Simulation summary

Calculations on Pt2Ni3 (Immm) with BEEF-vdW (remark: doubtful: it includes the strain energy of another functional's geometry) yield an enthalpy of formation of -0.04 eV per atom.